Calculated properties

TiSi2C2Sn in P3m1 by rev-vdW-DF2 => density of states N(E) averaged over approximately E<sub>F</sub> ± 0.2 eV 0.483 states/eV per atom
Be<sub>3</sub>HgS<sub>2</sub>Se<sub>2</sub> in Pmm2, (010) plane strained biaxially by +2% by PBEsol => computed bandgap 1.47 eV